Calculated properties

gold (Au), (001) thin film, ~12 Å thick by PBE+SOC => density of states within about 0.2 eV of the Fermi level 0.310 states/eV per atom
wolfram (W), (110) surface plane, film thickness 11.2 Å by WC => density of states within about 0.2 eV of the Fermi level 0.696 states/eV per atom
GeSi2C2Sn (100) surface (Imm2), film thickness 4.7 Å by DFT-PBEsol => density of states within about 0.2 eV of the Fermi level 0.364 states/eV per atom
CoPt, (110) thin film, thickness ≈ 11 Å, Si substituted for the outermost Pt by DFT-PBE => density of states within about 0.2 eV of the Fermi level 1.352 states/eV per atom, largest spin moment on one atom 1.840 μB
lautite (CuAsS), (001) surface plane, film thickness 8.0 Å by DFT (r2SCAN) => density of states within about 0.2 eV of the Fermi level 0.544 states/eV per atom
PdCuSn2 (010) surface (Pnnm), film thickness 14.1 Å by DFT-PBE (remark: doubtful) => density of states within about 0.2 eV of the Fermi level 0.514 states/eV per atom
ZrSnS2Se2 (Pm) by PBE+D3(BJ) => density of states within about 0.2 eV of the Fermi level 0.166 states/eV per atom
YTaC2 (11-20) surface (R-3m), film thickness 9.7 Å by DFT-PBE => density of states within about 0.2 eV of the Fermi level 0.253 states/eV per atom
HfSeTe (Cm), two-dimensional structure, 2 ML by PBE+D3(BJ) => density of states within about 0.2 eV of the Fermi level 0.179 states/eV per atom
tantalum(III) nitride (TaN), (10-10) thin film, thickness ≈ 8 Å, W substituted for the outermost Ta by WC => density of states within about 0.2 eV of the Fermi level 0.732 states/eV per atom
Co4Pd (010) surface (Immm), film thickness 3.5 Å by DFT-PBE (remark: doubtful) => density of states within about 0.2 eV of the Fermi level 1.222 states/eV per atom
delta′-niobium(III) nitride (11-20) surface, film thickness 8.9 Å by DFT (r2SCAN) => density of states within about 0.2 eV of the Fermi level 0.311 states/eV per atom
elemental iron (Fe), (111) thin film, thickness ≈ 8 Å, Ni substituted for the outermost Fe by DFT-PBE => density of states within about 0.2 eV of the Fermi level 0.955 states/eV per atom, spin polarisation near the Fermi level -47.13 %, largest spin moment on one atom 2.755 μB
PtAl2, (110) film, about 8 Å thick, with Ga for the outermost Al by DFT-PBEsol => density of states within about 0.2 eV of the Fermi level 0.428 states/eV per atom
tetragonal rutile vanadium(IV) oxide (001) surface, film thickness 6.8 Å by revPBE => density of states within about 0.2 eV of the Fermi level 0.678 states/eV per atom
LuS, (001) film, about 11 Å thick, with Sc for the outermost Lu by DFT-PBE => density of states within about 0.2 eV of the Fermi level 0.607 states/eV per atom
delafossite PdCoO2 (11-20) surface (R-3m), film thickness 8.4 Å by DFT-PBE => density of states within about 0.2 eV of the Fermi level 0.588 states/eV per atom
beta-elemental tin (100) surface (I41/amd), film thickness 11.9 Å by DFT-PBE => density of states within about 0.2 eV of the Fermi level 0.511 states/eV per atom
L10 NiFe (110) surface, film thickness 10.5 Å by DFT-PBE => density of states within about 0.2 eV of the Fermi level 0.799 states/eV per atom, largest spin moment on one atom 2.966 μB
Lu (P63/mmc) by r²SCAN+SOC => density of states within about 0.2 eV of the Fermi level 1.564 states/eV per atom, mean Fermi velocity 3.105 10⁵ m/s
titanium (Ti), (0001) thin film, thickness ≈ 12 Å, Cu substituted for the outermost Ti by DFT-PBEsol (remark: doubtful) => density of states within about 0.2 eV of the Fermi level 0.587 states/eV per atom
hexagonal MnCoGe (11-20) surface, film thickness 8.2 Å by DFT-PBE => density of states within about 0.2 eV of the Fermi level 0.828 states/eV per atom, spin polarisation near the Fermi level -17.86 %, largest spin moment on one atom 2.975 μB
PdPt3 (Pm-3m), (111) surface, 9.1 Å film by LDA (VWN) => density of states within about 0.2 eV of the Fermi level 2.025 states/eV per atom
TiCrH (010) surface (Amm2), film thickness 4.8 Å by PW91 (remark: doubtful) => density of states within about 0.2 eV of the Fermi level 0.922 states/eV per atom
HfZr2CN2 (001) surface (Immm), film thickness 14.7 Å by DFT-PBE => density of states within about 0.2 eV of the Fermi level 0.346 states/eV per atom
SnSTe (P3m1), two-dimensional structure, 3 ML by DFT (r2SCAN) => density of states within about 0.2 eV of the Fermi level 0.238 states/eV per atom
α-moly disilicide by DFT (LDA) => density of states within about 0.2 eV of the Fermi level 0.086 states/eV per atom
FeB-type TiSi (Pnma), (010) surface, 11.0 Å film by DFT-PBE => density of states within about 0.2 eV of the Fermi level 0.579 states/eV per atom
CoSi2, (110) film, about 10 Å thick, with W for the outermost Co by WC => density of states within about 0.2 eV of the Fermi level 0.494 states/eV per atom
rock-salt InN (Fm-3m), (001) surface, 9.3 Å film by DFT-PBEsol => density of states within about 0.2 eV of the Fermi level 0.067 states/eV per atom
Co3Se4 (C2/m) by DFT (LDA) => density of states within about 0.2 eV of the Fermi level 0.884 states/eV per atom, spin polarisation near the Fermi level -10.40 %, largest spin moment on one atom 0.230 μB
Th2Cu, (101) thin film, thickness ≈ 9 Å, Ag substituted for the outermost Cu by DFT (LDA) => density of states within about 0.2 eV of the Fermi level 1.345 states/eV per atom